First-principles data

- F6InLa (Fm-3m), (001) biaxial strain, ε = +1%: DSH+SOC calculated band gap Eg 12.20 eV